* rubidium gold copper telluride (Rb2AuCuTe2) [C2/m]: PBEsol+D3(BJ) atomic volume 33.9 Å3/atom
* magnesium indium hafnium oxide (MgIn2HfO6) [R3], -3% uniaxial deformation along [11-20]: PBEsol atomic volume 12.0 Å3/atom
* Ca4SiGeO8 [F222]: HISS atomic volume 13.4 Å3/atom
* yttrium aluminum gallium selenide (Y6AlGaSe4) [C2/m], (001) in-plane biaxial strain of +1%: PBEsol atomic volume 24.1 Å3/atom